Calculations on an In atom (neighbours O at 2.13, 2.16, 2.17, 2.23, 2.26 and 2.36 Å; nearest metal Zn at 3.14 Å; 3.94 Å from the defect) at an O vacancy (charge +1; the missing O was bonded to 2 Ga and 1 Zn; nearest metals Ga at 1.7 Å, Ga at 1.8 Å, Zn at 2.0 Å, In at 3.7 Å and Zn at 3.8 Å) in amorphous form of InGaZnO4 with r²SCAN (remark: a learned potential made the glass; this form is never the stable one in HSE06) yield a s contribution to the local spin moment in the PAW sphere of 0.009 electrons, a p spin population ρp inside the atom's PAW sphere of 0.006 electrons and a d contribution to the atomic spin moment inside the PAW sphere of 0.003 electrons.

With r²SCAN, we obtain for an In atom (neighbours O at 2.07, 2.09, 2.20, 2.23, 2.26 and 2.30 Å; nearest metal In at 3.17 Å; 2.73 Å from the defect) at interstitial H (charge 0; as H on metal; nearest metals Zn at 1.7 Å, In at 2.5 Å, Ga at 2.6 Å, In at 2.7 Å and In at 2.7 Å) in amorphous 2:1:1 indium-gallium-zinc oxide (remark: a learned potential made the glass; this form is never the stable one in HSE06) a s contribution to the local spin moment in the PAW sphere of -0.002 electrons, a p spin population ρp inside the atom's PAW sphere of -0.002 electrons and a d contribution to the atomic spin moment inside the PAW sphere of 0.000 electrons.

Calculations on an In atom (neighbours O at 2.03, 2.12, 2.20, 2.22 and 2.25 Å; nearest metal Zn at 3.14 Å; 2.03 Å from the defect) at an O vacancy holding one H (charge 0; as H on metal; the missing O was bonded to 2 In, 1 Ga and 1 Zn; nearest metals In at 2.0 Å, In at 2.0 Å, In at 2.6 Å, In at 3.3 Å and Ga at 3.5 Å) in amorphous 5:1:3 indium-gallium-zinc oxide with r²SCAN (remark: a learned potential made the glass; the structure isn't a minimum in HSE06; it may ionize in a larger cell; this form is never the stable one in HSE06) yield a s contribution to the local spin moment in the PAW sphere of 0.031 electrons, a p spin population ρp inside the atom's PAW sphere of 0.025 electrons and a d contribution to the atomic spin moment inside the PAW sphere of 0.009 electrons.

With r²SCAN, we obtain for a Zn atom (neighbours O at 1.90, 1.91 and 2.00 Å; H at 1.85 Å; nearest metal Zn at 2.74 Å; 1.66 Å from the defect) at an O vacancy holding two H (charge +1; as one H on metal and a hydroxyl; the missing O was bonded to 2 Ga and 2 Zn; nearest metals Zn at 1.7 Å, Ga at 1.9 Å, Ga at 2.3 Å, Zn at 2.5 Å and Ga at 3.4 Å) in amorphous 1:3:2 indium-gallium-zinc oxide (remark: a learned potential made the glass; it may ionize in a larger cell; this form is never the stable one in HSE06) a s contribution to the local spin moment in the PAW sphere of 0.029 electrons, a p spin population ρp inside the atom's PAW sphere of 0.030 electrons and a d contribution to the atomic spin moment inside the PAW sphere of 0.011 electrons.

With LAK on r2SCAN geometries, we obtain for a Ga atom (neighbours O at 1.89, 1.94, 1.99 and 2.04 Å; nearest metal Ga at 2.94 Å; 2.64 Å from the defect) with the most spin in its sphere at an O vacancy holding one H (charge 0; as H on metal; the missing O was bonded to 3 Ga; nearest metals Ga at 1.8 Å, Ga at 2.0 Å, Ga at 2.6 Å, Ga at 2.7 Å and Ga at 3.0 Å) in amorphous form of Ga2O3 (remark: a learned potential made the glass; it may ionize in a larger cell; this form is never the stable one in HSE06) a s contribution to the local spin moment in the PAW sphere of 0.140 electrons, a p spin population ρp inside the atom's PAW sphere of 0.071 electrons and a d contribution to the atomic spin moment inside the PAW sphere of 0.005 electrons.

With LAK on r2SCAN geometries, we obtain for an In atom (neighbours O at 2.05, 2.09, 2.13, 2.18 and 2.20 Å; nearest metal In at 3.35 Å; 4.28 Å from the defect) at an O vacancy (charge +1; the missing O was bonded to 3 Ga; nearest metals Ga at 2.0 Å, Ga at 2.0 Å, Ga at 2.4 Å, In at 3.4 Å and Ga at 3.7 Å) in In-Ga-O in the amorphous phase (In:Ga at. ratio 1:1) (remark: a learned potential made the glass; it may ionize in a larger cell; this form is never the stable one in HSE06) a s contribution to the local spin moment in the PAW sphere of 0.002 electrons, a p spin population ρp inside the atom's PAW sphere of 0.000 electrons and a d contribution to the atomic spin moment inside the PAW sphere of 0.000 electrons.

Calculations on an In atom (neighbours O at 2.09, 2.12, 2.19 and 2.39 Å; nearest metal Zn at 2.77 Å; 1.88 Å from the defect) with the most spin in its sphere at an O vacancy (charge +1; the missing O was bonded to 2 In, 1 Ga and 1 Zn; nearest metals Zn at 1.6 Å, In at 1.9 Å, In at 2.4 Å, Ga at 2.6 Å and Ga at 3.7 Å) in amorphous In-Ga-Zn oxide (In:Ga:Zn = 2:3:1) with r²SCAN (remark: a learned potential made the glass; it may ionize in a larger cell; this form is never the stable one in HSE06) yield a s contribution to the local spin moment in the PAW sphere of 0.169 electrons, a p spin population ρp inside the atom's PAW sphere of 0.078 electrons and a d contribution to the atomic spin moment inside the PAW sphere of 0.001 electrons.